Calculated properties

Compound; System; Theory; Remark; Energy of charge state q minus the mean energy of states q−1 and q+1 (q is never stable when positive) [eV]
a-InGaZnO4; "O vacancy (charge +1; the missing O was bonded to 2 In and 2 Zn; nearest metals Zn at 1.9 Å, In at 2.1 Å, In at 2.4 Å, Ga at 3.0 Å and Zn at 3.4 Å)"; HSE06; "not checked against measurements; a learned potential made the glass; it may ionize in a larger cell"; 0.08
amorphous In-Ga-Zn oxide (In:Ga:Zn = 2:1:3); "O vacancy (charge +1; the missing O was bonded to 2 In and 2 Zn; nearest metals In at 1.8 Å, Zn at 1.8 Å, Zn at 2.4 Å, In at 2.4 Å and Zn at 3.7 Å)"; HSE06; "not checked against measurements; a learned potential made the glass; it may ionize in a larger cell"; 0.65
amorphous mixed oxide of indium, gallium and zinc in the atomic proportions 1:3:6; "O vacancy holding one H (charge 0; as H on metal; the missing O was bonded to 1 Ga and 2 Zn; nearest metals Ga at 1.7 Å, Zn at 1.8 Å, Zn at 2.2 Å, Zn at 2.6 Å and Ga at 3.2 Å)"; HSE06; "not checked against measurements; a learned potential made the glass"; 0.76
amorphous ternary oxide containing gallium and zinc in a mole ratio of 1 to 1; "O vacancy (charge +1; the missing O was bonded to 2 Ga and 1 Zn; nearest metals Ga at 1.9 Å, Zn at 1.9 Å, Ga at 2.5 Å, Zn at 3.0 Å and Ga at 3.4 Å)"; HSE06; "not checked against measurements; a learned potential made the glass"; 2.28
amorphous ternary oxide containing gallium and zinc in a mole ratio of 1 to 2; "O vacancy (charge +1; the missing O was bonded to 1 Ga and 2 Zn; nearest metals Ga at 1.7 Å, Zn at 1.9 Å, Zn at 2.3 Å, Ga at 3.0 Å and Ga at 3.5 Å)"; HSE06; "not checked against measurements; a learned potential made the glass"; 1.32
amorphous In-Zn oxide (In:Zn = 1:1); "O vacancy (charge +1; the missing O was bonded to 2 In and 3 Zn; nearest metals Zn at 1.9 Å, In at 2.2 Å, Zn at 2.4 Å, Zn at 2.6 Å and In at 2.6 Å)"; HSE06; "not checked against measurements; a learned potential made the glass; it may ionize in a larger cell"; 0.37
amorphous mixed oxide of indium, gallium and zinc in the atomic proportions 1:2:1; "O vacancy (charge +1; the missing O was bonded to 1 In and 2 Zn; nearest metals Zn at 1.8 Å, In at 1.8 Å, Zn at 1.9 Å, Ga at 3.5 Å and Ga at 3.7 Å)"; HSE06; "not checked against measurements; a learned potential made the glass"; 0.25
amorphous Ga2O3; "O vacancy holding one H (charge 0; as H on metal; the missing O was bonded to 3 Ga; nearest metals Ga at 1.6 Å, Ga at 2.0 Å, Ga at 2.1 Å, Ga at 3.3 Å and Ga at 3.4 Å)"; HSE06; "not checked against measurements; a learned potential made the glass"; 0.80
amorphous mixed oxide of indium, gallium and zinc in the atomic proportions 2:1:2; "O vacancy (charge +1; the missing O was bonded to 1 In, 1 Ga and 1 Zn; nearest metals Ga at 1.7 Å, Zn at 2.0 Å, In at 2.1 Å, In at 3.3 Å and Zn at 3.4 Å)"; HSE06; "not checked against measurements; a learned potential made the glass; the structure isn't a minimum in HSE06"; 1.64
amorphous ternary oxide containing gallium and zinc in a mole ratio of 5 to 1; "O vacancy (charge +1; the missing O was bonded to 3 Ga; nearest metals Ga at 1.8 Å, Ga at 1.9 Å, Ga at 2.5 Å, Zn at 3.1 Å and Ga at 3.4 Å)"; HSE06; "not checked against measurements; a learned potential made the glass"; 1.25
amorphous In2O3; "O vacancy (charge +1; the missing O was bonded to 4 In; nearest metals In at 2.0 Å, In at 2.2 Å, In at 2.3 Å, In at 2.7 Å and In at 3.4 Å)"; HSE06; "not checked against measurements; a learned potential made the glass; it may ionize in a larger cell"; 0.70